{"formula": "the reaction Ru(C2H5)Cp(CO)2* → Ru(CH3CH)Cp(CO)2* + H* on Ru(0001) precovered with 10.1 O per nm²", "case": "1.59 nm² cell", "xc": "harmonic transition-state theory on r2SCAN+rVV10//rev-vdW-DF2", "remark": "the same calculation in rev-vdW-DF2 missed its lab check on clean surfaces' barriers; the barrier may be too high, as the path starts above the reactants' lowest state; may be too fast, as any rise to the separated fragments isn't counted", "base-10 logarithm of the forward reaction rate constant in s⁻¹ at 200 °C": 1.4, "base-10 logarithm of the forward reaction rate constant in s⁻¹ at 300 °C": 3.3, "base-10 logarithm of the forward reaction rate constant in s⁻¹ at 400 °C": 4.6, "log10 of the probability of reaction per impinging gas molecule at 300 °C, provided the layer does not block it": -2.5}
{"formula": "MoO2Br2(ads) → MoO2Br(ads) + Br(ads) on Mo(110) at a B precoverage of 23.2 nm⁻²", "case": "1.12 nm² cell", "xc": "harmonic transition-state theory on rev-vdW-DF2", "remark": "this method missed its lab check on clean surfaces' barriers; may be too fast, as any rise to the separated fragments isn't counted", "base-10 logarithm of the forward reaction rate constant in s⁻¹ at 200 °C": 9.8, "base-10 logarithm of the forward reaction rate constant in s⁻¹ at 300 °C": 10.3, "base-10 logarithm of the forward reaction rate constant in s⁻¹ at 400 °C": 10.6, "reactive sticking coefficient at 300 °C (log10)": -2.4}